{"formula": "Al7InAs8", "sg": "R3m", "case": "aluminum-site gallium (GaAl) (site 2 of 7), 1/21 substitution", "xc": "OFR2", "remark": "doubtful: it includes the strain energy of another functional's geometry", "ΔE_sub [eV]": 0.3}
{"formula": "NiPt7", "sg": "Fm-3m", "case": "nickel-site iron (FeNi), 1/4 substitution", "xc": "DFT-PBEsol", "remark": "doubtful", "ΔE_sub [eV]": -0.7}
{"formula": "La8As3Se5", "sg": "R-3m", "case": "selenium-site iodine (ISe) (site 1 of 3), 1/10 substitution", "xc": "r²SCAN+rVV10+SOC", "remark": "doubtful: it includes the strain energy of another functional's geometry", "ΔE_sub [eV]": 1.9}
{"formula": "ZrP2S6", "sg": "P42/m", "case": "Sn substituting for P, 1 in 8", "xc": "DFT-HSE06", "remark": "doubtful: it includes the strain energy of another functional's geometry", "ΔE_sub [eV]": 2.3}
{"formula": "TlBr2I", "sg": "P63/mmc", "case": "S substituting for I, 1 in 8", "xc": "DFT-r2SCAN", "ΔE_sub [eV]": 1.9}
{"formula": "InIrCa2N", "sg": "P4/mmm", "case": "iridium-site manganese (MnIr), 1/6 substitution", "xc": "DFT-r2SCAN", "ΔE_sub [eV]": 0.0}
{"formula": "MnZrGe2", "sg": "P4/nmm", "case": "manganese-site zinc (ZnMn), 1/8 substitution", "xc": "DFT-PBEsol", "ΔE_sub [eV]": 0.5}
{"formula": "monoclinic Nb6C5", "sg": "C2/m", "case": "In substituting for Nb (site 1 of 2), 1 in 18", "xc": "r²SCAN+SOC", "remark": "doubtful: it includes the strain energy of another functional's geometry", "ΔE_sub [eV]": 4.5}
{"formula": "AlTi4", "sg": "C2/c", "case": "aluminum-site tin (SnAl), 1/6 substitution", "xc": "mBEEF", "remark": "doubtful: it includes the strain energy of another functional's geometry", "ΔE_sub [eV]": -0.4}
{"formula": "NaTl3Cu4Te2O12", "sg": "C2/m", "case": "Ag substituting for Cu, 1 in 8", "xc": "DFT-r2SCAN", "remark": "not the ground state", "ΔE_sub [eV]": 1.6}
{"formula": "YAg5", "sg": "F-43m", "case": "Pt substituting for Ag (6-fold site), 1 in 20", "xc": "DFT (LDA)", "remark": "doubtful: it includes the strain energy of another functional's geometry", "ΔE_sub [eV]": -0.9}
{"formula": "FeTa", "sg": "Pm-3m", "case": "tantalum-site niobium (NbTa), 1/16 substitution", "xc": "TM", "remark": "doubtful: it includes the strain energy of another functional's geometry", "ΔE_sub [eV]": 0.2}
{"formula": "Ga2Ti6N", "sg": "P4/mmm", "case": "gallium-site mercury (HgGa), 1/8 substitution", "xc": "SOGGA", "remark": "doubtful: it includes the strain energy of another functional's geometry", "ΔE_sub [eV]": 0.5}
{"formula": "In8N3As5", "sg": "I-4m2", "case": "Ge substituting for As (site 1 of 2), 1 in 10", "xc": "PET-OMAD-S (machine-learned potential)", "ΔE_sub [eV]": 1.0}
{"formula": "ZrWN2", "sg": "P-6m2", "case": "O substituting for N (next to 2 W and 3 Zr), 1 in 16", "xc": "DFT-r2SCAN", "ΔE_sub [eV]": -1.2}
{"formula": "PtRhV6", "sg": "Pm-3", "case": "rhodium-site iron (Fe_Rh), 1/4 substitution", "xc": "DFT-PBEsol", "ΔE_sub [eV]": 0.4}
{"formula": "Y2CoNiO6", "sg": "R-3", "case": "Zn substituting for Ni, 1 in 4", "xc": "DFT-HSE06", "ΔE_sub [eV]": 0.4}
{"formula": "pyrite PtP2", "case": "phosphorus-site arsenic (AsP), 1/32 substitution", "xc": "rSCAN", "remark": "doubtful: it includes the strain energy of another functional's geometry", "ΔE_sub [eV]": 0.4}
{"formula": "La2Pd4GaAs3", "sg": "C222", "case": "Au substituting for Pd (site 3 of 3), 1 in 12", "xc": "DFT-HSE06", "remark": "doubtful: it includes the strain energy of another functional's geometry", "ΔE_sub [eV]": 1.0}
{"formula": "CaOBr", "case": "bromine-site selenium (SeBr) in a sheet, 1/8 substitution", "xc": "DFT-HSE06", "ΔE_sub [eV]": 2.7}
{"formula": "Bi2O2Te", "sg": "I4/mmm", "case": "bismuth-site platinum (PtBi), 1/10 substitution", "xc": "r²SCAN+rVV10", "remark": "doubtful: it includes the strain energy of another functional's geometry", "ΔE_sub [eV]": 1.5}
{"formula": "α-MoNiO4", "case": "nickel-site chromium (CrNi) (site 2 of 2), 1/4 substitution", "xc": "DFT-r2SCAN", "ΔE_sub [eV]": -1.6}
{"formula": "Pd2Co2Ti3As4", "sg": "Pm", "case": "palladium-site platinum (PtPd) (10-fold site), 1/6 substitution", "xc": "PET-OMAD-S (machine-learned potential)", "ΔE_sub [eV]": 0.1}
{"formula": "Al2CuRu", "sg": "Fm-3m", "case": "aluminum-site germanium (GeAl), 1/16 substitution", "xc": "PET-MAD-S 1.6 (machine-learned potential)", "ΔE_sub [eV]": 1.3}